{"formula": "Hf2ZrInC", "sg": "P4/mmm", "case": "same cell size and shape as Hf2TiInC", "xc": "SG4", "density of electronic states g(E) within roughly 0.2 eV on either side of the Fermi level [states/eV per atom]": 0.492}
{"formula": "W5NbAl2", "sg": "P-4m2", "xc": "PBEsol", "density of electronic states g(E) within roughly 0.2 eV on either side of the Fermi level [states/eV per atom]": 0.294, "G_VRH [GPa]": 141.4, "Hill Young's modulus EH [GPa]": 357.5, "elastic constant C11 [GPa]": 507.2, "elastic constant C12 [GPa]": 124.0, "elastic constant C13 [GPa]": 131.2}
{"formula": "Ti3Te", "sg": "Pm-3m", "xc": "HSE12s", "density of electronic states g(E) within roughly 0.2 eV on either side of the Fermi level [states/eV per atom]": 0.885, "Fermi-surface average of vF [10⁵ m/s]": 2.783}
{"formula": "Ta3VC2", "sg": "Pm", "case": "same cell size and shape as Ta3NbC2", "xc": "PBEsol", "density of electronic states g(E) within roughly 0.2 eV on either side of the Fermi level [states/eV per atom]": 0.346, "ħω_p (directional average) [eV]": 2.871, "ρ × λ (directional average) [10⁻¹⁶ Ω m²]": 24.23}
{"formula": "Cu3Te", "sg": "Pm-3m", "xc": "PBEsol", "density of electronic states g(E) within roughly 0.2 eV on either side of the Fermi level [states/eV per atom]": 0.208, "Fermi-surface average of vF [10⁵ m/s]": 9.521, "ħω_p (directional average) [eV]": 6.462, "ρ × λ (directional average) [10⁻¹⁶ Ω m²]": 13.16}
{"formula": "SnGe3C2", "sg": "Cm", "case": "at a pressure of 4 GPa", "xc": "mBEEF", "remark": "doubtful", "density of electronic states g(E) within roughly 0.2 eV on either side of the Fermi level [states/eV per atom]": 0.270}
{"formula": "RbSrMg4", "sg": "F-43m", "xc": "MS0", "remark": "doubtful", "density of electronic states g(E) within roughly 0.2 eV on either side of the Fermi level [states/eV per atom]": 0.792}
{"formula": "AgAl", "sg": "P4mm", "xc": "r²SCAN+rVV10", "density of electronic states g(E) within roughly 0.2 eV on either side of the Fermi level [states/eV per atom]": 0.317}
{"formula": "Nb3Au2", "sg": "I4/mmm", "case": "under biaxial strain of +2.4% in the (001) plane", "xc": "r²SCAN+rVV10", "density of electronic states g(E) within roughly 0.2 eV on either side of the Fermi level [states/eV per atom]": 0.631}
{"formula": "Nb6VAl", "sg": "Cmmm", "xc": "LDA (VWN)", "density of electronic states g(E) within roughly 0.2 eV on either side of the Fermi level [states/eV per atom]": 1.153}
{"formula": "ZrMgSi", "sg": "P-6m2", "xc": "HSE06", "density of electronic states g(E) within roughly 0.2 eV on either side of the Fermi level [states/eV per atom]": 0.209, "Fermi-surface average of vF [10⁵ m/s]": 5.301, "G_VRH [GPa]": 52.02, "Hill Young's modulus EH [GPa]": 132.8, "elastic constant C11 [GPa]": 185.3, "elastic constant C12 [GPa]": 86.77}
{"formula": "MnCuZn6", "sg": "P4/mmm", "xc": "HSE06", "density of electronic states g(E) within roughly 0.2 eV on either side of the Fermi level [states/eV per atom]": 0.224, "spin polarisation in the vicinity of the Fermi level [%]": -14.70, "maximum local spin moment [Bohr magnetons]": 4.199}
{"formula": "W6RuCo", "sg": "Pm-3", "xc": "PBEsol", "density of electronic states g(E) within roughly 0.2 eV on either side of the Fermi level [states/eV per atom]": 1.140, "G_VRH [GPa]": 137.9, "Hill Young's modulus EH [GPa]": 361.1, "elastic constant C11 [GPa]": 613.2, "elastic constant C12 [GPa]": 167.4, "elastic constant C44 [GPa]": 98.91}
{"formula": "Li2RhGa", "sg": "F-43m", "xc": "rSCAN", "density of electronic states g(E) within roughly 0.2 eV on either side of the Fermi level [states/eV per atom]": 0.316, "Fermi-surface average of vF [10⁵ m/s]": 8.104}
{"formula": "Y4In2O", "sg": "I4/mmm", "xc": "HSE06", "remark": "doubtful: the average over energy may be far from the value at the Fermi level itself, and can even change the other way", "density of electronic states g(E) within roughly 0.2 eV on either side of the Fermi level [states/eV per atom]": 0.179}
{"formula": "Ta2V2WCr", "sg": "P4mm", "xc": "PBEsol+SOC", "density of electronic states g(E) within roughly 0.2 eV on either side of the Fermi level [states/eV per atom]": 1.127}
{"formula": "HfPtPd2", "sg": "I4/mmm", "xc": "HISS", "density of electronic states g(E) within roughly 0.2 eV on either side of the Fermi level [states/eV per atom]": 0.275, "Fermi-surface average of vF [10⁵ m/s]": 7.053}
{"formula": "W2GaC", "sg": "P63/mmc", "case": "at a pressure of 4.5 GPa", "xc": "revTPSS", "density of electronic states g(E) within roughly 0.2 eV on either side of the Fermi level [states/eV per atom]": 0.545}
{"formula": "TiNiCu2", "sg": "P4/nmm", "xc": "r²SCAN", "density of electronic states g(E) within roughly 0.2 eV on either side of the Fermi level [states/eV per atom]": 0.463}
{"formula": "TiV2Si2C5", "sg": "P3m1", "xc": "AM05", "density of electronic states g(E) within roughly 0.2 eV on either side of the Fermi level [states/eV per atom]": 0.493}
{"formula": "CaYPd4Mg2", "sg": "P-6m2", "xc": "SCAN", "density of electronic states g(E) within roughly 0.2 eV on either side of the Fermi level [states/eV per atom]": 0.386}
{"formula": "MgYPdAg", "sg": "F-43m", "xc": "WC", "density of electronic states g(E) within roughly 0.2 eV on either side of the Fermi level [states/eV per atom]": 0.646, "Fermi-surface average of vF [10⁵ m/s]": 5.959}
{"formula": "LaAgZn2", "sg": "R3m", "xc": "rMS-RPBEl", "density of electronic states g(E) within roughly 0.2 eV on either side of the Fermi level [states/eV per atom]": 0.838, "Fermi-surface average of vF [10⁵ m/s]": 3.717}
{"formula": "La2Ni3Si", "sg": "P-6m2", "xc": "r²SCAN", "density of electronic states g(E) within roughly 0.2 eV on either side of the Fermi level [states/eV per atom]": 0.659, "ħω_p (directional average) [eV]": 2.902, "Drude plasma frequency for light polarized in the basal plane [eV]": 3.186, "Drude plasma energy ħω_p along the c axis [eV]": 2.228, "ρ × λ (directional average) [10⁻¹⁶ Ω m²]": 20.40, "basal-plane ρλ [10⁻¹⁶ Ω m²]": 16.76}
{"formula": "Ti2Ru3Ga", "sg": "P4/mmm", "xc": "revTPSS", "remark": "doubtful", "density of electronic states g(E) within roughly 0.2 eV on either side of the Fermi level [states/eV per atom]": 0.444}
{"formula": "SrGa3Si", "sg": "I4mm", "xc": "BLYP", "remark": "doubtful", "density of electronic states g(E) within roughly 0.2 eV on either side of the Fermi level [states/eV per atom]": 0.271}
{"formula": "IrCu2Al", "sg": "I4/mmm", "case": "same cell size and shape as NiCu2Al", "xc": "r²SCAN+rVV10", "density of electronic states g(E) within roughly 0.2 eV on either side of the Fermi level [states/eV per atom]": 0.437, "Fermi-surface average of vF [10⁵ m/s]": 5.859}
{"formula": "TaZrCrMo3", "sg": "R3m", "case": "same cell size and shape as HfZrCrMo3", "xc": "HISS", "remark": "doubtful: the average over energy may be far from the value at the Fermi level itself, and can even change the other way", "density of electronic states g(E) within roughly 0.2 eV on either side of the Fermi level [states/eV per atom]": 0.381}
{"formula": "RhPtZnSn", "sg": "Pmmm", "xc": "PBEsol", "density of electronic states g(E) within roughly 0.2 eV on either side of the Fermi level [states/eV per atom]": 0.286, "G_VRH [GPa]": 61.45, "Hill Young's modulus EH [GPa]": 166.2, "ħω_p (directional average) [eV]": 6.447, "ρ × λ (directional average) [10⁻¹⁶ Ω m²]": 11.56, "polycrystalline Poisson's ratio ν (Hill average)": 0.352}
{"formula": "CrAl", "sg": "Pm-3m", "xc": "r²SCAN", "remark": "not the ground state", "density of electronic states g(E) within roughly 0.2 eV on either side of the Fermi level [states/eV per atom]": 0.329, "Fermi-surface average of vF [10⁵ m/s]": 4.525, "spin polarisation in the vicinity of the Fermi level [%]": -55.55, "maximum local spin moment [Bohr magnetons]": 2.807}
{"formula": "TaNi6Cu", "sg": "P-6m2", "xc": "r²SCAN+rVV10", "density of electronic states g(E) within roughly 0.2 eV on either side of the Fermi level [states/eV per atom]": 0.939}
{"formula": "Sc3Zn2Ga", "sg": "P-3m1", "case": "under biaxial strain of -0.8% in the (0001) plane", "xc": "r²SCAN+rVV10", "density of electronic states g(E) within roughly 0.2 eV on either side of the Fermi level [states/eV per atom]": 0.669}